Calculated properties

compound & symmetry & case & method & result \\
\hline
YB2C2 & #140 & Sr atom occupying an Y lattice site, on 1 of 8 sublattice sites & BEEF-vdW & density of states within about 0.4 eV of the Fermi level 0.169 states/eV per atom \\
Nb2PtPd9 & #123 & neutral vacant Pd site (site 3 of 4), simulation box of 24 atoms & r2SCAN+SOC & density of states within about 0.4 eV of the Fermi level 0.523 states/eV per atom \\
SrSbS2I(110) & #11 & film thickness 16.8 Å & SOGGA & ionization potential 5.78 eV \\
Y4Ni2SnGe4 & P-1 & Ga substituting for Ge (8-fold site), 1 in 12 & r²SCAN & substitution energy 0.12 eV \\
Sc5GeTe5 & C2/m & (100) surface, 6.0 Å film & SG4 & density of states within about 0.2 eV of the Fermi level 0.672 states/eV per atom \\
BaInP & #62 & - & r²SCAN & energy of formation -0.95 eV per atom \\
Cd4SeS3 & Amm2 & - & HSE06 & calculated band gap 2.02 eV \\
BeHgS2 & P-4m2 & Ag substituting for Hg, 1 in 8 & r²SCAN & lattice constant a 3.674 Å; lattice constant c 5.711 Å; mean distance from the doped site to its 4 nearest neighbours 2.512 Å; change in volume per atom -1.116 % \\